Computed values

## polar orthorhombic Hf0.75Zr0.25O2 (space group 29) with cation-site Mg at 6.25% and compensating O vacancies on 3.12% of the O sublattice, zero pressure, one Hf23Zr7Mg2O62 SQS
r2SCAN results
remark: not checked against measurements
Hill-averaged bulk modulus: 208 GPa
arithmetic mean of the Voigt and Reuss shear moduli: 101 GPa

## Hf0.5Zr0.5O2 in the tetragonal P42/nmc structure with Eu replacing 12.5% of the cations, charge-balanced by vacancies on 3.12% of the O sites, zero pressure, one Hf14Zr14Eu4O62 SQS
r2SCAN+rVV10 results
remark: not checked against measurements; the tetragonal cell is distorted, and is tetragonal only on average; nearer to cubic than to tetragonal
Hill-averaged bulk modulus: 214 GPa
arithmetic mean of the Voigt and Reuss shear moduli: 80 GPa